Task: estimate the PBE result for BaBiHfNaO6 (F-43m) (-1.5% uniaxial strain parallel to [110]) (remark: doubtful).
Answer: hole effective mass mh* harmonically averaged over directions 1.470 m_0

Q: What does PBEsol give for Li2SnWO6 (R3)?
A: The hole effective mass mh* harmonically averaged over directions is 2.393 m_0.

Task: estimate the PBEsol result for CdO8W2Zn (P2) (-1.5% biaxial strain parallel to (100)) (remark: doubtful).
Answer: hole effective mass mh* harmonically averaged over directions 1.043 m_0

Q: What does LDA give for CdO2Sn (Cm)?
A: The hole effective mass mh* harmonically averaged over directions is 0.301 m_0.

Task: estimate the r2SCAN+rVV10 result for In4AlP5 (R3m) (+2% uniaxial strain along [0001], other dimensions held).
Answer: hole effective mass mh* harmonically averaged over directions 0.215 m_0

Q: What does PBEsol give for InGa2N3 (I-4m2) (-1% uniaxial strain along [001])?
A: The hole effective mass mh* harmonically averaged over directions is 0.217 m_0, the energy difference ΔE with respect to the unstrained lattice is 0.547 meV atom⁻¹ and the applied uniaxial stress (σ > 0 for tension) is -1.311 GPa.

Task: estimate the r2SCAN+rVV10 result for Bi3GeSbTe7 (P3m1).
Answer: hole effective mass mh* harmonically averaged over directions 0.143 m_0

Task: estimate the PBEsol result for ilmenite-type MgGeO3 (R-3) (at 2.5 GPa).
Answer: hole effective mass mh* harmonically averaged over directions 1.960 m_0

Task: estimate the LDA result for MgO4Zn3 (P3m1) (+0.8% uniaxial strain parallel to [1-100]).
Answer: hole effective mass mh* harmonically averaged over directions 0.656 m_0, energy difference ΔE with respect to the unstrained lattice 0.265 meV atom⁻¹ and applied uniaxial stress (σ > 0 for tension) 1.016 GPa

Q: What does PBE give for cubic strontium titanium trioxide (+2% biaxial strain parallel to (001)) (remark: doubtful)?
A: The hole effective mass mh* harmonically averaged over directions is 1.220 m_0.

Task: estimate the PBE result for In3O6Y (R3) (keeping the BiIn3O6 lattice) (remark: doubtful).
Answer: hole effective mass mh* harmonically averaged over directions 3.402 m_0

Q: What does PBE give for Na2NbO6Ta (P4/m) (remark: doubtful)?
A: The hole effective mass mh* harmonically averaged over directions is 1.700 m_0.